[HSE06 on r²SCAN geometries] aluminium nitride (AlN) (P6_3mc, No. 186), ordered substitutional alloy with Bi occupying 1/8 of the N sites, wurtzite phase, neutral Al8N7Bi cell with P3m1 symmetry, sheared on the (10-10) plane in the [-12-10] direction, all other stresses relaxed to zero (remark: on a coarse k-mesh that may miss the band edges): band gap at the r2SCAN peak stress (highest occupied to lowest unoccupied level, zero if the solute adds carriers) = 1.19 eV
[ωB97M-V with measured sublimation enthalpies and rev-vdW-DF2's formation energy of the solid] reaction MoO2Br2(g) + 3 SiHCl3(g) + 5 H2(g) → MoSi2(s) + SiBr2(g) + 9 HCl(g) + 2 H2O(g) (remark: this method missed its lab check): reaction enthalpy ΔH at T = 298 K = 4.39 eV
[G0W0@ωB97X-D3(BJ)//ωB97X-D3(BJ)] gaseous InMe3(SMe2), name: (dimethyl sulfide)trimethylindium: ionisation energy of occupied level 1, counted from the highest, degenerate levels grouped = 8.7 eV
[r²SCAN+rVV10] α-cristobalite SiO2(101) slab bearing 4.9 single silanols (≡Si-OH) per square nanometer of surface, band of the O-H stretch of weakly hydrogen-bonded OH bonded to Si (the higher in wavenumber of 2 such; 2 modes per cell) at the reacting site before the step Hf-O-H* + ZrCl4 → Hf-O-ZrCl3* + HCl (earlier: HfCl4 binds at O-H and loses Cl as HCl, then H2O replaces the grafted group's Cl with OH, releasing HCl (three times)), cell area 1.6 nm²: d_avg of the bonds involved in the stretching mode = 0.965 Å, bond-parallel Cartesian force constant k∥ between the two bonded atoms = 48.7 eV/Å², hydrogen-bonding distance r(H···O) = 2.52 Å